Crystal  Space group  Theory  G_Hill [GPa]  Aggregate Young's modulus Y (VRH) [GPa]  Elastic tensor component C11 [GPa]  Elastic tensor component C12 [GPa]  Elastic tensor component C13 [GPa]  Elastic tensor component C33 [GPa]
hexagonal Co₃Ge₂Hf₃Si  No. 189  PET-OMat-S (machine-learned potential)  81.05  209.7  244.9  113.4  134.1  277.8